DFT results

NbAu2 (space group P6/mmm), (10-10) surface, 4.0 Å film / WC / calculated E_gap: 0.0 eV
Y6BS5 (space group C2/m), neutral S self-interstitial, 36 atoms per supercell / HSE03 / DOS near EF (about ±0.4 eV): 0.295 states/eV per atom